First-principles data

## SiO2(101) (α-cristobalite, 4.9 single silanols/nm²), band of the O-H stretch of weakly hydrogen-bonded OH bonded to Si (2 modes per cell) at the reacting site after the step Ta-O-H* + HfCl4 → Ta-O-HfCl3* + HCl (earlier: TaCl5 binds at O-H and loses Cl as HCl, then H2O replaces the grafted group's Cl with OH, releasing HCl (four times)), in-plane cell area of 1.6 nm²
PBEsol results
remark: not checked against measurements; the product may have lower forms; rough, from few k-points
infrared intensity (per cell, summed over both in-plane directions): 860 km/mol